crystal & space group & case & method & remark & result \\
\hline
TaAs$_{2}$ (001) surface & C2/m & outermost layer As, subsurface Ta & r²SCAN & - & work function φ 5.13 eV \\
BaYCoMnO$_{5}$ & Pm & - & r²SCAN & - & net magnetization 0.18 μB/atom \\
monoclinic HfO$_{2}$ & P2$_{1}$/c & Ti-Mg pair (Ti$_{Hf}$–Mg$_{Hf}$) & r²SCAN & - & (2-/0) charge transition level above the VBM 0.54 eV; (3-/2-) charge transition level above the VBM 3.92 eV \\
Bi$_{4}$(P$_{2}$Se$_{6}$)$_{3}$ & P-1 & Sb on the Se site (Sb$_{Se}$), 2i position, fractional coordinates 0.39, 0.83, 0.93 & r²SCAN+rVV10 with HSE06 band edges & further charges may be stable & luminescence band width at 300 K for capture of an electron by the defect with charge 0 0.32 eV \\